Calculated properties

According to r2SCAN+SOC, In substituting for Ag (site 1 of 4) in Ag4Cu3Al [R3m] (1 in 16) (remark: doubtful: it includes the strain energy of another functional's geometry) has a ΔE_sub of -0.24 eV.

At the TM level, tetragonal MgYPt2 [#123] shows a density of states within about 0.2 eV of the Fermi energy of 0.306 states/eV per atom.

At the PBEsol+DMFT level, a neutral sodium vacancy (VNa) (site 1 of 2) in rhombohedral Na2LiRhCl6 [#146] (periodic cell with 30 atoms) shows a highest long-lived on-site d-electron moment in the paramagnetic (PM) phase of 0.000 μB and a max. instantaneous d moment of 1.101 μB.

At the r2SCAN+D3(BJ) level, a neutral sulfur vacancy (VS) (site 4 of 5) in monoclinic ordered Hf0.5Ti0.5S1.25Se0.75 [#6] (supercell size: 24 atoms, reference: pure elements) shows an energy of formation of 4.06 eV.

At the PBEsol+DMFT level, manganese on the germanium site (MnGe) in hexagonal Ni2Ge [#194] (16.7% Mn doping) shows a highest long-lived on-site d-electron moment in the paramagnetic (PM) phase of 3.718 μB and a max. instantaneous d moment of 3.846 μB.

According to r2SCAN, a (110)-oriented surface of tetragonal CrNi5Zn4 [#123] (7.3 Å thick layer) has a workfunction of 4.65 eV.

At the PBEsol level, neutral Y on the Mn site in Ge2Mn2Y [I4/mmm, no. 139] (supercell size: 25 atoms) shows a density of states within about 0.4 eV of the Fermi energy of 0.626 states/eV per atom, a spin polarisation of the electronic states near the Fermi level of -11.00 %, a total spin moment per cell of 17.56 μB and a largest on-site spin moment of 2.186 μB.

According to LDA, yttrium on the hafnium site (YHf) in 1T-HfTe2 [#164] (1 of 9 replaced) (remark: doubtful) has a density of states within about 0.4 eV of the Fermi energy of 0.238 states/eV per atom.

At the PBEsol level, aluminum on the tin site (AlSn) (5-fold site) in triclinic Ba3Au8Sn3 [#2] (1 of 6 replaced) shows a ΔE_sub of -0.09 eV.

At the vdW-DF3-opt2 level, a (100)-oriented surface of monoclinic Ga2AlAs3 [#5] (18.0 Å thick layer) shows a conduction band minimum below the vacuum level of 4.25 eV.

According to optB86b-vdW, a free-standing 2D crystal of monoclinic ordered W0.5Mo0.5STe [#6] (3L) (remark: doubtful) has a conduction band minimum below the vacuum level of 5.04 eV.

According to PBEsol, tetragonal ordered Hf0.5Ti0.5Ga2Al3 [#121] has a V/N of 17.0 A^3/atom.

At the PBEsol level, phosphorus on the nitrogen site (PN) (site 1 of 2) in monoclinic Sc2Hf3NbN6 [#12] (1 of 18 replaced) shows a density of states within about 0.4 eV of the Fermi energy of 0.273 states/eV per atom.

According to r2SCAN+SOC, niobium on the titanium site (NbTi) (10-fold site) in rhombohedral Ti2PtNiSi2 [#160] (1 of 8 replaced) (remark: doubtful: it includes the strain energy of another functional's geometry) has a ΔE_sub of 1.29 eV.

At the r2SCAN level, the (10-11) surface of HfCo6Si6 [P6/mmm] (11.0 Å film) shows a calculated E_gap of 0.00 eV.

At the r2SCAN level, the (100) surface of Sc3Mo4 [I4/mmm] (6.3 Å film) shows a density of states within about 0.2 eV of the Fermi energy of 1.554 states/eV per atom.

At the HSE06+D3(BJ) level, tantalum on the zirconium site (TaZr) (site 2 of 4) in trigonal ordered ZrS1.75Se0.25 [#156] (1 of 12 replaced) (remark: doubtful) shows a calculated largest energy gap near the Fermi level of 0.779 eV, a total spin moment per cell of 0.500 μB and a largest on-site spin moment of 0.147 μB.

At the HLE17 level, neutral copper on the palladium site (CuPd) (site 1 of 2) in tetragonal Pd6CuGa [#123] (periodic cell with 32 atoms) shows a density of states within about 0.4 eV of the Fermi energy of 0.689 states/eV per atom.

At the OFR2 level, Nb3Mo13 [Pm-3m] (remark: doubtful) shows a density of states within about 0.4 eV of the Fermi energy of 0.493 states/eV per atom.

At the r2SCAN level, Nb substituting for Zr in PbZrO3 [Imma] (1 in 6) shows a unit-cell edge length a of 5.813 Å, a b of 8.147 Å, a lattice constant c of 5.919 Å, an average bond length at the dopant site (6 nearest neighbors) of 2.033 Å and a volumetric strain based on volume per atom of -0.969 %.

According to SOGGA11, neutral interstitial oxygen (O_i) in tetragonal Y3Pt12Sn [#123] (periodic cell with 32 atoms) has a density of states within about 0.4 eV of the Fermi energy of 0.551 states/eV per atom.

At the PBEsol level, TaSi4C5 [P3m1] shows a density of states within about 0.4 eV of the Fermi energy of 0.207 states/eV per atom.

According to r2SCAN, orthorhombic La2OSe2 [#36] has a V/N of 25.7 A^3/atom.

According to MACE-MPA-0 (machine-learned potential), monoclinic BaPbIn4O8 [#10] has a B0 of 96 GPa.